Simulation summary

ordered SnS0.5Se0.5 (Pmc2_1, #26), nanosheet, 1 layer thick by LDA => EA 3.61 eV
AgCsBr2(001) slab (P4/nmm, #129), 10.1 Å thick film by r2SCAN => EA 2.79 eV
Ca2BiF (P4/nmm), (001) surface, 8.8 Å film by optB88-vdW => EA 2.22 eV
Ca2AlGeAs (P21/m), (010) surface, 12.7 Å film by r2SCAN => EA 3.13 eV